First-principles data

amorphous SiO₂ with 4.1 OH/nm², reaction O-H* + Ru(EtCp)(dmpd) → O-Ru(EtCp)* + Hdmpd (Ru(EtCp)(dmpd) = (2,4-dimethylpentadienyl)(ethylcyclopentadienyl)ruthenium) at a full inhibitor layer of acetic acid (bound by AcOH + OH* → C2H3O2* + H2O; 3.4 per nm²), less one molecule per cell,, 1.45 nm² cell, gas at 10 Pa
functional: transition-state theory on HSE06-D3(BJ)//r2SCAN+rVV10
remark: not checked against measurements; one patch of a glass that a learned potential made; the slab has a lower form; with estimated vibrations
log10(net TOF / s⁻¹) at 150 °C, without competing reactions: -10.2
log10(net TOF / s⁻¹) at 250 °C, without competing reactions: -8.6
log10(net TOF / s⁻¹) at 350 °C, without competing reactions: -7.4

NH₂/NH-terminated amorphous Si₃N₄ (4.3 NH₂/nm², 4.3 NH/nm²), reaction [C5H7O2]* + Ti(NMe2)4 → NMe2* + [C5H7O2]Ti(NMe2)3 (Ti(NMe2)4 = tetrakis(dimethylamido)titanium) at a full inhibitor layer of acetylacetone (enol) (bound by Hacac + NH2* → C5H7O2* + NH3; 3.4 per nm²), 1.16 nm² cell, gas at 10 Pa
functional: transition-state theory on optB88-vdW//r2SCAN+rVV10
remark: not checked against measurements; from a constrained structure, not a true saddle; its edge-sharing tetrahedra may be unusually reactive; one patch of a glass that a learned potential made; the final products' energy is unknown; the slab has a lower form; with estimated vibrations
log10(net TOF / s⁻¹) at 150 °C, without competing reactions: -57.6
log10(net TOF / s⁻¹) at 250 °C, without competing reactions: -47.4
log10(net TOF / s⁻¹) at 350 °C, without competing reactions: -40.4

clean (110) surface of tungsten, reaction Hf(NMe2)4 → Hf(NMe2)3* + NMe2* (Hf(NMe2)4 = tetrakis(dimethylamido)hafnium) at a full inhibitor layer of 1-hexyne (bound by BuCCH → C6H9* + ½ H2; 5.4 per nm²), less one molecule per cell,, 1.48 nm² cell, gas at 10 Pa
functional: transition-state theory on optB88-vdW//r2SCAN+rVV10
remark: not checked against measurements; from a constrained structure, not a true saddle; the final products' energy is unknown; with estimated vibrations
log10(net TOF / s⁻¹) at 150 °C, without competing reactions: -54.1
log10(net TOF / s⁻¹) at 250 °C, without competing reactions: -45.1
log10(net TOF / s⁻¹) at 350 °C, without competing reactions: -39.0